{"compound": "MoSSe", "space_group": "#8", "system": "(100) plane strained biaxially by +0.75%", "method": "rVV10", "E_strained − E_unstrained [meV/atom]": 1.511, "average in-plane stress (tensile positive) [GPa]": 1.610}
{"compound": "AuSb₂ (gold diantimonide)", "space_group": "#58", "system": "constrained to the PdSb₂ lattice", "method": "PET-OMAD-S (machine-learned potential)", "min. optical phonon freq. at Γ (imag. as negative) [cm-1]": 26.55}
{"compound": "ordered W₀.₅Mo₀.₅S₁.₇₅Se₀.₂₅", "space_group": "#156", "method": "rVV10", "hole effective mass (harmonic mean over directions) [m0]": 0.990, "arithmetic mean of the Voigt and Reuss shear moduli [GPa]": 36.70, "Young's modulus E in the Hill approximation [GPa]": 90.84, "stiffness matrix element C11 [GPa]": 210.1, "stiffness matrix element C12 [GPa]": 51.97}
{"compound": "GeSiO4", "space_group": "C2221", "method": "SevenNet-l3i5 (machine-learned potential)", "E_f [eV/atom]": -2.19}